* ordered Ta0.5Nb0.5C(11-20) surface (space group P-6m2, hexagonal), 3.7 Å slab: GGA-PBEsol (remark: doubtful: it includes the strain energy of another functional's geometry) surface energy per unit area 2.4 J/m2
* NiAs-type platinum monobismuthide(11-20) surface, 4.4 Å slab: GGA-PBEsol surface energy per unit area 0.5 J/m2
* MoSi2-type Au2Al(110) surface (space group I4/mmm, tetragonal), 4.7 Å slab: EAM (force field) surface energy per unit area 0.9 J/m2
* CoCu (space group P-6m2), (11-20) surface, 7.5 Å film: EAM (force field) surface energy per unit area 2.0 J/m2
* SnSeTe(11-20) surface (space group P3m1, trigonal), 10.3 Å slab: GGA-PBE (remark: doubtful: it includes the strain energy of another functional's geometry) surface energy per unit area 0.2 J/m2
* AlB2-type CaGa2(11-20) surface, 8.6 Å slab: r²SCAN (remark: doubtful: it includes the strain energy of another functional's geometry) surface energy per unit area 1.2 J/m2
* silicon dioxide (SiO2) (space group I41/amd, tetragonal), (100) face, 3.5 Å slab: r2SCAN+rVV10 (remark: doubtful: it includes the strain energy of another functional's geometry) surface energy per unit area 1.2 J/m2 [experimental value: SiO2 (phase not stated): mean surface energy 0.307 J/m² (silica)]
* ordered W0.75Mo0.25(010) surface (space group P21/m, monoclinic), 4.4 Å slab: EAM (force field) surface energy per unit area 2.5 J/m2
* NbMoN2(11-20) surface (space group P-6m2, hexagonal), 8.8 Å slab: GGA-PBEsol surface energy per unit area 1.9 J/m2
* CoPdSi2 (space group P21), (001) surface, 9.2 Å film: revPBE (remark: doubtful: it includes the strain energy of another functional's geometry) surface energy per unit area 1.1 J/m2
* Ti2NBr(11-20) surface (space group P-6m2, hexagonal), 9.3 Å slab: GGA-PBE surface energy per unit area 0.3 J/m2
* TiNiSi2(100) surface (space group Pmmn, orthorhombic), 5.8 Å slab: DFT-LDA (remark: doubtful: it includes the strain energy of another functional's geometry) surface energy per unit area 1.6 J/m2
* In2PSb (space group R3m), (11-20) surface, 6.6 Å film: GGA-PBE (remark: doubtful: it includes the strain energy of another functional's geometry) surface energy per unit area 0.4 J/m2
* rocksalt zinc(II) oxide(001) surface, 19.2 Å slab: vdW-DF-cx surface energy per unit area 1.2 J/m2
* Ti2PtZn(110) surface (space group P4mm, tetragonal), 4.6 Å slab: MACE-MPA-0 (machine-learned potential) surface energy per unit area 1.3 J/m2
* CsPbBr3 (space group I4/mcm), (100) surface, 4.1 Å film: GGA-PBEsol surface energy per unit area 0.2 J/m2